CuP in Cmcm, on the lattice of RuP by r²SCAN => density of states within about 0.2 eV of the Fermi level 0.395 states/eV per atom, Drude plasma energy (mean over directions) 6.714 eV, resistivity times mean free path, ρλ (mean over directions) 9.644 10⁻¹⁶ Ω m²
Ti₂Nb₃CN₄ in P6̄m2, No. 187 by MS-PBEl => density of states within about 0.2 eV of the Fermi level 0.524 states/eV per atom
Ti₂PtRe in P4/mmm, No. 123 by r²SCAN => density of states within about 0.2 eV of the Fermi level 0.583 states/eV per atom, mean Fermi velocity 4.034 10⁵ m/s, Drude plasma energy (mean over directions) 4.455 eV, Drude plasma energy (in the basal plane) 4.037 eV, Drude plasma energy (along c) 5.190 eV, resistivity times mean free path, ρλ (mean over directions) 11.60 10⁻¹⁶ Ω m²
InRhPdZn in F4̄3m, No. 216, on the lattice of CdRhPdZn by r²SCAN => density of states within about 0.2 eV of the Fermi level 0.462 states/eV per atom, mean Fermi velocity 5.631 10⁵ m/s
TiTaNiAu in P4mm, No. 99 by r²SCAN => density of states within about 0.2 eV of the Fermi level 0.467 states/eV per atom, mean Fermi velocity 4.574 10⁵ m/s, Drude plasma energy (mean over directions) 4.299 eV, Drude plasma energy (in the basal plane) 4.733 eV, Drude plasma energy (along c) 3.261 eV, resistivity times mean free path, ρλ (mean over directions) 13.06 10⁻¹⁶ Ω m²
Ir₂ZnAl in Fm3̄m, No. 225 by r²SCAN => density of states within about 0.2 eV of the Fermi level 0.230 states/eV per atom, mean Fermi velocity 10.42 10⁵ m/s, Drude plasma energy (mean over directions) 7.058 eV, resistivity times mean free path, ρλ (mean over directions) 10.71 10⁻¹⁶ Ω m²
ZnTl2 in I4/mcm, on the lattice of ZnIn2 by r²SCAN => density of states within about 0.2 eV of the Fermi level 0.361 states/eV per atom
ScTiInAl in I4/mmm, No. 139, on the lattice of ZrScInAl by HSE06 => density of states within about 0.2 eV of the Fermi level 0.286 states/eV per atom, spin polarisation near the Fermi level -11.02 %, largest spin moment on one atom 1.509 μB